First-principles data

tetragonal Mg-Sc-Li compound Mg2Sc2Li [I4/mmm, tetragonal], +2% isotropic strain within the (100) plane by WC -> electronic DOS in a window of about ±0.2 eV centered on the Fermi energy 1.084 states/eV per atom
Ru4LiGaGe2 [P4/mmm] by DFT (r2SCAN) -> electronic DOS in a window of about ±0.2 eV centered on the Fermi energy 0.830 states/eV per atom